Simulation summary

Task: estimate the r2SCAN result for LiMgTl [P6_3/mmc, #194].
Answer: lithium electric field gradient (V_zz) 0.03 ×10²¹ V/m², magnesium electric field gradient (V_zz) -0.40 ×10²¹ V/m², asymmetry parameter of the electric field gradient at Mg 0.00, magnitude of the Mg quadrupole coupling constant 1.92 MHz, frequency of the uppermost Mg NQR line 0.577 MHz and thallium electric field gradient (V_zz) 19.8 ×10²¹ V/m²

Q: What does r2SCAN give for Y3Mg3Zn2Ga [P-62m, #189]?
A: The yttrium electric field gradient (V_zz) is 4.84 ×10²¹ V/m², the asymmetry parameter of the electric field gradient at Y is 0.91, the magnesium electric field gradient (V_zz) is 0.35 ×10²¹ V/m², the asymmetry parameter of the electric field gradient at Mg is 0.65, the magnitude of the Mg quadrupole coupling constant is 1.70 MHz and the frequency of the uppermost Mg NQR line is 0.477 MHz.

Task: estimate the r2SCAN result for TiVRh [Cmmm, #65].
Answer: titanium electric field gradient (V_zz) -0.49 ×10²¹ V/m², asymmetry parameter of the electric field gradient at Ti 0.50, magnitude of the Ti quadrupole coupling constant 2.94 MHz, frequency of the uppermost Ti NQR line 0.613 MHz, rhodium electric field gradient (V_zz) 5.86 ×10²¹ V/m² and asymmetry parameter of the electric field gradient at Rh 0.95

Q: What does r2SCAN give for KScHBP2O9 [P-1]?
A: The potassium electric field gradient (V_zz) is 0.96 ×10²¹ V/m², the asymmetry parameter of the electric field gradient at K is 0.88, the magnitude of the K quadrupole coupling constant is 1.39 MHz, the frequency of the uppermost K NQR line is 0.782 MHz, the scandium electric field gradient (V_zz) is 1.47 ×10²¹ V/m² and the asymmetry parameter of the electric field gradient at Sc is 0.27.